[r2SCAN+rVV10] ZnAl2Te4 [I-4], (100) surface, atoms: as cut: semilocal ionization energy = 6.13 eV, electron affinity χ from a semilocal functional = 4.23 eV